DFT results

trigonal PuMnRbBr6 (space group #163); r2SCAN+U; Mn spin moment magnitude (with SOC) 4.58 μ_B; Pu spin moment magnitude (with SOC) 4.64 μ_B
τ-Sn2Ni21B6; r2SCAN meta-GGA; n(Ni 3d) per atom summed over filled states 8.8; occupied Ni 3d band center relative to the Fermi level -2.19 eV; n(Sn 5s) per atom summed over filled states 1.4; occupied Sn 5s band center relative to the Fermi level -8.84 eV; n(Sn 5p) per atom summed over filled states 3.0; occupied Sn 5p band center relative to the Fermi level -4.56 eV
orthorhombic RhNi2S4 (space group #74); r2SCAN meta-GGA; plasma frequency ωp 2.62 eV; square root of the mean-square Fermi velocity 2.82 ×10⁵ m/s; resistivity–mean free path product (ρλ) 22.1 ×10⁻¹⁶ Ω m²; plasma frequency along the direction where it is lowest 2.33 eV; max. plasma freq. 3.08 eV; ρ × λ (best axis) 15.9 ×10⁻¹⁶ Ω m²
SrMgP2O7 (space group P21/c); r2SCAN with spin–orbit coupling; SOC-induced valence-band spin splitting 0.00 meV; VB spin-splitting coefficient α 0.00 eV Å; spin splitting of the conduction band 0.00 meV; k-linear conduction-band spin-splitting coefficient 0.00 eV Å
monoclinic UYS4 (space group #12); r2SCAN+rVV10; n(Y 4d) per atom summed over filled states 1.7; n(U 6d) per atom summed over filled states 2.6; n(U 5f) per atom summed over filled states 2.8; DOS-weighted average of E − E_VBM over occupied U 5f states -0.87 eV; n(S 3p) per atom summed over filled states 4.4; DOS-weighted average of E − E_VBM over occupied S 3p states -1.97 eV
orthorhombic Ho2SrS4 (space group #62); HSE06 hybrid DFT (remark: 4f levels left out); calculated Eg^dir 2.70 eV
tetragonal SnRuSc2C (space group #123); r2SCAN meta-GGA; ε″ (interband, 3 eV) 15; ε″ (interband, 5 eV) 8.8
double perovskite MgBa2TeO6; r2SCAN meta-GGA; band gap pressure coefficient 58.6 meV/GPa; calculated band-gap deformation potential dE_g/d ln V -7.38 eV; calculated dE_g^dir/d ln V -7.38 eV; modulus of hydrostatic compression 126 GPa
triclinic C28H28N4O2S2 (space group #2); r2SCAN+rVV10; K/G 2.91; longitudinal sound velocity 3.57 km s⁻¹; sound velocity vT (shear mode) 1.73 km s⁻¹; average speed of sound 1.95 km s⁻¹; Debye temperature TD 273 K; κL,min 0.87 W/(m K)
tetragonal Zn2MgSrO4 (space group #121); r2SCAN meta-GGA; C11 247 GPa; C12 101 GPa; C13 91.3 GPa; C33 81.3 GPa; C44 46.4 GPa; C66 34.8 GPa
rhombohedral ZrHgK2I6 (space group #146); r2SCAN+rVV10; mean Bader basin volume V_Bader of K 24.1 Å3; mean Bader basin volume V_Bader of Hg 40.2 Å3; mean Bader basin volume V_Bader of Zr 14.4 Å3; mean Bader basin volume V_Bader of I 52.1 Å3
trigonal LuLi3Sb2 (space group #164); r2SCAN meta-GGA; mean Bader charge on lithium atoms 0.86 e; mean Bader charge on lutetium atoms 1.71 e; mean Bader charge on antimony atoms -2.14 e
tetragonal SnY4GeTe2 (space group #119); r2SCAN+rVV10; 450 nm reflectance 37 %; 550 nm reflectance 38 %; 633 nm reflectance 38 %; 650 nm reflectance 38 %
tetragonal Na2GeTeS4 (space group #82); r2SCAN meta-GGA; in-plane (ab) hole effective mass 3.3 m_0; c-axis hole mass mh,c 6.9 m_0
hexagonal RhFe3Nb2 (space group #194); r2SCAN meta-GGA; width of the energy range where the principal components of Re ε differ in sign 0.00 eV; average interband ε₂ between 800 and 2500 nm 67
KBa4Sb3O12 (space group Im-3m), 121Sb Mössbauer spectrum; r2SCAN meta-GGA; Sb isomer shift relative to InSb 6.51 mm/s; antimony nuclear quadrupole coupling e²Qq 16.60 mm/s; Vzz(Sb) -37.9 ×10²¹ V/m²; η of the EFG at Sb 0.00
monoclinic InScNa2S4 (space group #10); r2SCAN meta-GGA; ΔE_hull 18 meV per atom; cohesive energy (E_coh) 4.09 eV atom⁻¹; mass density 3.36 g/cc
orthorhombic Ru2CaSrO6 (space group #26); r2SCAN meta-GGA; Fermi-level density of states 0.29 per eV per atom
orthorhombic InNi9Y2 (space group #65); r2SCAN meta-GGA; mean Bader basin volume V_Bader of Y 14.6 Å3; mean Bader basin volume V_Bader of Ni 13.6 Å3; mean Bader basin volume V_Bader of In 18.0 Å3
RuPd2In3 (space group P4/mmm); r2SCAN meta-GGA; Pd quadrupolar coupling constant CQ (absolute value) 20.0 MHz; highest zero-field quadrupole resonance frequency of the Pd nuclei 6.00 MHz
orthorhombic PtMgCuO4 (space group #74); HSE06 hybrid DFT; calculated E_gap 2.10 eV
monoclinic Al4ZnAg (space group #12); r2SCAN meta-GGA; mean Bader basin volume V_Bader of Ag 19.9 Å3; mean Bader basin volume V_Bader of Zn 15.8 Å3; mean Bader basin volume V_Bader of Al 15.0 Å3
monoclinic SnTe5 (space group #12); r2SCAN+rVV10; shear modulus 13.3 GPa; Young's modulus of elasticity 34.1 GPa; Poisson ratio (ν) 0.28; mass density 6.33 g/cc; modulus of hydrostatic compression 23.8 GPa; AU 1.4
C9H10N4O2 (space group P-1); r2SCAN+rVV10; C24 -0.1 GPa; C25 0.3 GPa; C26 3.3 GPa; C34 1.1 GPa; C35 -6.1 GPa; C36 1.1 GPa